Simulation summary

1. GeH₃SBr₃ (Pc): r2SCAN+rVV10 shortest H–S bond length 1.37 Å, shortest H–Br bond length 2.19 Å, shortest Ge–Br bond length 2.49 Å
2. TlAg₃TiSe₄ (P-43m): r2SCAN+rVV10 shortest Ti–Se bond length 2.42 Å, shortest Ag–Se bond length 2.65 Å, shortest Tl–Se bond length 3.05 Å
3. PtCu₂Zn (P4/mmm): DFT-r2SCAN distance between nearest copper atoms 2.61 Å, shortest Pt–Zn bond length 2.61 Å
4. CoV₂O₆·4H₂O (C2/c): r2SCAN+U shortest O–H bond length 0.97 Å, shortest V–O bond length 1.65 Å, shortest Co–O bond length 2.03 Å
5. Ti₂FeCu (Fm-3m): DFT-r2SCAN shortest Ti–Cu bond length 2.62 Å, shortest Ti–Fe bond length 2.62 Å
6. Sr₂Pt₃AgSb₄ (P-4m2): DFT-r2SCAN shortest Pt–Sb bond length 2.64 Å, shortest Ag–Sb bond length 2.77 Å, shortest Sr–Sb bond length 3.52 Å
7. SrCuNpO₅ (P-1): DFT-r2SCAN shortest Cu–O bond length 1.83 Å, shortest Np–O bond length 1.89 Å, shortest Sr–O bond length 2.50 Å
8. K3MgBr5 (I4/mcm): r2SCAN+rVV10 shortest Mg–Br bond length 2.47 Å, shortest K–Br bond length 3.21 Å
9. Sr₃Zn₇Ga₄ (C2/m): DFT-r2SCAN shortest Zn–Ga bond length 2.59 Å, distance between nearest zinc atoms 2.61 Å, shortest Sr–Ga bond length 3.15 Å, shortest Sr–Zn bond length 3.17 Å
10. ScIrH₃ (Cmcm): DFT-r2SCAN shortest Ir–H bond length 1.65 Å, shortest Sc–H bond length 2.25 Å
11. LiCrN₂ (Pna2₁): DFT-r2SCAN shortest Cr–N bond length 1.76 Å, shortest Li–N bond length 2.08 Å
12. YCoZn (Amm2): DFT-r2SCAN shortest Co–Zn bond length 2.53 Å, shortest Y–Co bond length 2.82 Å
13. RuIrGe₂ (Pmc2₁): DFT-r2SCAN shortest Ru–Ge bond length 2.47 Å, shortest Ir–Ge bond length 2.50 Å
14. Mg₃₀NbVO₃₂ (P4/mmm): r2SCAN+U shortest Mg–O bond length 2.01 Å, shortest V–O bond length 2.14 Å, shortest Nb–O bond length 2.22 Å
15. Sr₂Cu₃Si₅ (Ibam): DFT-r2SCAN shortest Cu–Si bond length 2.43 Å, shortest Sr–Si bond length 3.13 Å
16. AcRhSbO (P4/nmm): DFT-r2SCAN shortest Ac–O bond length 2.49 Å, shortest Rh–Sb bond length 2.59 Å
17. Na₄NiU₃N₈ (C2/m): DFT-r2SCAN shortest Ni–N bond length 2.05 Å, shortest U–N bond length 2.09 Å, shortest Na–N bond length 2.35 Å
18. Rb₅PuO₆ (C2/m): r2SCAN+U shortest Pu–O bond length 2.02 Å, shortest Rb–O bond length 2.77 Å
19. LiRuPdSi (F-43m): DFT-r2SCAN shortest Li–Pd bond length 2.51 Å, shortest Li–Ru bond length 2.51 Å, shortest Ru–Si bond length 2.51 Å
20. CaTeF₆ (C2/m): DFT-r2SCAN shortest Te–F bond length 2.08 Å, shortest Ca–F bond length 2.25 Å
21. AgMgO₂ (Cmmm): DFT-r2SCAN shortest Ag–O bond length 2.00 Å, shortest Mg–O bond length 2.05 Å
22. Bi₆UO₁₂ (R-3): DFT-r2SCAN shortest U–O bond length 2.08 Å, shortest Bi–O bond length 2.15 Å
23. Rb4YbI6 (R-3c): r2SCAN+rVV10 shortest Yb–I bond length 3.12 Å, shortest Rb–I bond length 3.59 Å
24. Cu₉Ti₂O₆(B₂O₅)₂(BO₃)₂ (P-1): r2SCAN+U shortest B–O bond length 1.34 Å, shortest Ti–O bond length 1.84 Å, shortest Cu–O bond length 1.87 Å